First-principles data

Calculations on an O atom (neighbours Zn at 1.89 Å (which has 2 O), Zn at 1.92 Å (4 O), Zn at 1.95 Å (4 O); 2.8 Å from the defect) at an O vacancy (charge 0; the missing O was bonded to 4 Zn; nearest metals Zn at 1.4 Å, Zn at 1.4 Å, Zn at 1.7 Å, Zn at 3.1 Å and Zn at 3.4 Å) in Ga-Zn-O in the amorphous phase (Ga:Zn at. ratio 1:2) with r2SCAN with a full core hole (remark: such values missed their lab check; a learned potential made the glass) yield an O K-edge XANES onset shift (same atom, with defect minus without) of -0.48 eV and a defect-induced shift of the same atom's O K-edge absorption centroid of -0.22 eV.
Calculations on adsorbed AlCl on the Al/Cu-terminated (001) facet of the η2 phase of CuAl (lattice parameters a > c > b) with detailed balance with unit sticking on optB88-vdW//rev-vdW-DF2 (remark: the same calculation in rev-vdW-DF2 missed its lab check on binding energies) yield a log10 of the desorption rate constant in s⁻¹ at 200 °C of -3.5, a log10 of the desorption rate constant in s⁻¹ at 300 °C of -0.1 and a log10 of the desorption rate constant in s⁻¹ at 400 °C of 2.2.
Calculations on the reaction C3H8(g) → CH(CH3)2* + H* (dissociative adsorption; CH(CH3)2 goes to the Al adatom and H to the N rest atom) at an adatom and the nearest rest atom (bare Al and bare N) on clean AlN(000-1)-2×2 with Al adatoms (1.00 nm² cell) with r2SCAN+rVV10 (remark: this method missed its lab check on barriers) yield a forward reaction barrier from the adsorbed state of 1.14 eV, a TS energy vs. separated reactants of 0.46 eV and a reverse activation barrier E_a(rev) of 2.76 eV.
With r2SCAN+rVV10 on rescaled r2SCAN geometries, we obtain for He bound to the Ru vacancy in ruthenia in P4_2/mnm, No. 136 (remark: not checked against measurements; run without spin, though r2SCAN would give the crystal moments) a log10 of the vacancy-to-host-atom ratio at which half of the helium is trapped at 100 °C of -21.1, a log10 of the vacancy-to-host-atom ratio at which half of the helium is trapped at 400 °C of -11.9 and a log10 of the vacancy-to-host-atom ratio at which half of the helium is trapped at 800 °C of -7.6.
Calculations on Bi-substituted Si3Ge (P-4m2, 1.04% of Si atoms replaced, dopant density 3.8×10²⁰ cm⁻³) (ordered alloy host, neutral dopants in a periodic supercell, site with 2 Si and 2 Ge neighbors, lattice fixed at undoped r2SCAN values, C_2v site, without spin-orbit coupling) with DFT (r2SCAN) (remark: not checked against measurements; another form is close in energy, and other methods may prefer it; the sampled k-points may miss some valleys) yield a penetration of the Fermi level into the conduction band of the impurity-free host with as many electrons in a uniform positive background of 0.298 eV.
Calculations on rutile GeO2 (P42/mnm) with Cl on 1.04% of the O sites (7.5×10²⁰ cm⁻³) (periodic array of neutral dopants, at the undoped r2SCAN lattice) with DFT (r2SCAN) (remark: not checked against measurements) yield a (E_F − E_CBM)_SOC − (E_F − E_CBM)_noSOC for the rigid-band pristine host with the same number of electrons of 0.000 eV.
With RPBE//rev-vdW-DF2, we obtain for the reaction TaH2(NH2)Cp2* → TaH(NH2)Cp2* + H* on N-terminated ε-TaN(10-11) (remark: an H atom lies under the surface at this top, so a lower path may exist) an E_TS − E_IS, with the adsorbed reactant as initial state of 0.78 eV.
With optB88-vdW//rev-vdW-DF2, we obtain for tmeda adsorbed on Al-terminated NiAl(100) (tmeda: tetramethylethylenediamine) (remark: the same calculation in rev-vdW-DF2 missed its lab check) a ΔE_ads (negative for stable adsorption) of -1.83 eV and a formation energy E_f with respect to gaseous CH4, NH3 and H2 of 3.89 eV.
With ωB97M-V/SMD//B3LYP-D4 with no outer waters, we obtain for [VO(C2H4NO2)(H2O)3]+ in aqueous media (distorted octahedral, doublet, ligand bound by 1 amine N and 1 carboxyl O; ligand, in any protonation state: glycinate) a partial charge on V from IAO population analysis of 1.41 e, a Knizia IAO charge on the glycinate ligand of -0.38 e, an IAO charge on the oxo ligand of -0.51 e, a mean q_IAO per H₂O ligand of 0.16 e, a most positive H atomic charge (IAO) of 0.450 e and a spin population on V of 1.14.
With TASK, we obtain for nitrogen vacancy near the Si2N2O/Si(001) interface (0.4 Å from interface 1 in a-Si2N2O, coordinated by 3 Si) (remark: one site in one model; one charge is only metastable; the same calculation in HSE06 missed its lab check) a defect level (+1/0) above E_V of silicon of 1.44 eV and a defect level (+1/-1) above E_V of silicon of 1.21 eV.
Calculations on SiGe (F-43m) with Mn on 6.25% of the Si sites (1.5×10²¹ cm⁻³) (ordered alloy, periodic array of neutral dopants, at the undoped r2SCAN lattice, no spin-orbit coupling) with LAK on r2SCAN geometries (remark: not checked against measurements; its carriers are neither clearly free nor bound; the valence band edge is ill-defined) yield a doping-induced valence-band-edge shift ΔE_v for the lowest split component (majority spin) of -0.567 eV, a spectral weight carried by the lowest level split from the top of the valence band, for majority spin of 43 %, an energy of the second-lowest majority-spin VBM-derived level relative to the undoped VBM of 0.886 eV and a VBM spectral weight in the second lowest of its split levels (majority spin) of 52 %.
Calculations on the second transition state of F⁻-induced Si-Si bond cleavage in the Si cluster model Si(OH)3-SiH(SiH3)2 in aqueous solution (3 further explicit waters, etchant at 1 mol/L, associative path; at this point: Si-Si breaks) with ωB97M-V/SMD//B3LYP-D4 yield a Wiberg index of the scissile Si–Si bond to the leaving group of 0.48, a partial charge on the central Si from IAO population analysis of 1.78 e and an IAO partial charge of the leaving silicon atom of -0.35 e.
Calculations on the 8-formula-unit SrZrO3 perovskite supercell with 1 C substituted for Zr (relaxed to zero stress, space group P1, pseudocubic lattice a ≤ b ≤ c) with DFT (LDA) (remark: not checked against measurements; includes local shifts around the defects) yield a mean Zr polar displacement ⟨u_a⟩ of 0.027 Å, an average polar shift of Zr in the b direction of 0.036 Å, an average polar shift of Zr in the c direction of 0.049 Å and an ionic polarization P_ion (nominal charges) of 23.5 μC/cm2.
With PBEsol ΔSCF on r2SCAN+rVV10 geometries, we obtain for an N atom (in C10H31N5Ta, which has no bond to the surface; bonded to H, 2 C and Ta) of reacted Ta(NMe2)5 (turned into C10H31N5Ta (with H from the slab, with no bond to the surface)) on Ru(0001), with a full layer of H in fcc hollows (coverage 0.99 per nm²) (remark: not checked against measurements; other products may be lower; the hole is probably overscreened in this small cell; a charge-transfer final state, so the main line may lie higher) a core-level N 1s binding-energy shift (relative to N bonded to 2 C and Ta in gaseous Ta(NMe2)5, a mean over 5 such atoms, after adding the adsorbate-free surface's work function) of 2.71 eV.
Calculations on Al(N(CH3)2)(EtCp) adsorbed on Al-terminated Ni2Al3(10-11) with rev-vdW-DF2 (remark: this method missed its lab check) yield a ΔE_form (ref. Al(s), CH4(g), NH3(g), H2(g)) of 6.35 eV.
Calculations on (Sr, Ge)-codoped w-AlN with Sr on 25% and Ge on 25% of cation sites (fully relaxed Al24Sr12Ge12N48 supercell, one special quasi-random structure) with DFT (r2SCAN) (remark: the same calculation in r2SCAN+rVV10 missed its lab check) yield an optical dielectric constant normal to the c-axis of 5.13 and an ε_zz^∞ (z ∥ c) of 5.21.
With r2SCAN on HSE06 geometries, we obtain for the Cl–As complex (Cl_C–As_Si) in 4H-carborundum (4H polytype, charge -1, spin 1/2, on the hexagonal site of C and the hexagonal site of Si, about C1 symmetry, nucleus: Si with 4 C at 1.88 to 1.89 Å, 2.66 Å from the atom with the most spin) (remark: the isotropic part lacks core polarization) a ²⁹Si isotropic hyperfine coupling constant of -13.9 MHz and an anisotropic ²⁹Si hyperfine constant b (A∥ = a + 2b) of -1.66 MHz.
With rev-vdW-DF2//r2SCAN+rVV10, we obtain for the reaction In(CF3COO)2* + F* → In vacancy + InF(CF3COO)2(g) at a top In atom (originally bonded to 6 F) on (01-12) facet of InF3 (1.17 nm² surface cell) (remark: not checked against measurements; a state may be metastable) a ΔE_des of the etch product of 4.03 eV.
Calculations on a C atom (in C4H10AlO; bonded to 3 H and Al) of the adsorbed product of the step AlMe2(OiPr) → AlMe(OiPr)* + Me* on adsorbate-free wurtzite-type ZnO(10-10) (adsorption density 0.75 nm⁻²) with HSE06 ΔSCF on r2SCAN+rVV10 geometries (remark: its lab check passed, but had no case like this; the product may have lower forms) yield a C 1s core ionization energy (relative to the vacuum level of the surface with no adsorbate, calibrated using one experimental peak) of 288.70 eV.
Calculations on the gas-phase protolysis NiCp2 + HBr → NiCpBr + CpH with transition-state theory with Eckart tunneling on r2SCAN-D4//ωB97X-D3(BJ) (remark: the same calculation in ωB97M-V missed its lab check on rates; part of the path wasn't followed, so the barrier may be higher) yield a log10(k_∞/cm³ molecule⁻¹ s⁻¹) at 100 °C of -19.7, a log10(k_∞/cm³ molecule⁻¹ s⁻¹) at 200 °C of -18.2, a log10(k_∞/cm³ molecule⁻¹ s⁻¹) at 300 °C of -17.2 and a log10(k_∞/cm³ molecule⁻¹ s⁻¹) at 400 °C of -16.5.
With r2SCAN on HSE06 geometries, we obtain for the S–C complex (S_N–C_N) in boron nitride in F-43m, No. 216 (charge +1, spin 1/2, about Cs symmetry, nucleus: B with 3 N at 1.56 to 1.59 Å and 1 C at 1.57 Å, 1.57 Å from the atom with the most spin, mean of 2 alike) (remark: in a test radical the isotropic part was over 25% off the all-electron value) an a_iso(¹¹B) of -13.7 MHz and an axial part b of the boron-11 hyperfine tensor (where A∥ = a + 2b) of 1.13 MHz.
With DFT (r2SCAN), we obtain for an O atom (bonded to 2 In and 1 Ga; 2.79 Å from the defect) at an O vacancy (charge 0; the missing O was bonded to 2 Ga and 1 Zn; nearest metals Ga at 1.5 Å, Zn at 1.8 Å, In at 2.5 Å, Ga at 3.0 Å and Zn at 3.2 Å) in amorphous In-Ga-Zn-O (In:Ga:Zn = 2:3:1) (remark: not checked against measurements; a learned potential made the glass; with the core hole its sign may differ) a ΔE_B(O 1s, initial state) with respect to the pristine-film O average of 0.03 eV and an initial-state O 1s core-level binding energy shift relative to the same atom in the defect-free structure of -0.26 eV.
Calculations on Ir replacing Cd (Ir_Cd) in zinc-blende cadmium(II) telluride in F-43m, No. 216 with hybrid DFT (HSE06) yield a q_min (lowest stable charge state) of -1 e.
With binary-encounter-Bethe (BEB) theory on G0W0 levels//ωB97X-D3(BJ), we obtain for gaseous Se(vinyl)2 (name: divinylselenium) (remark: not checked against measurements) a Maxwell-averaged electron ionisation rate coefficient ⟨σv⟩ at T_e = 2 eV of 7.1e-16 m³/s, a Maxwell-averaged electron ionisation rate coefficient ⟨σv⟩ at T_e = 3 eV of 4.6e-15 m³/s, a Maxwell-averaged electron ionisation rate coefficient ⟨σv⟩ at T_e = 5 eV of 2.5e-14 m³/s and a Maxwell-averaged electron ionisation rate coefficient ⟨σv⟩ at T_e = 10 eV of 1.2e-13 m³/s.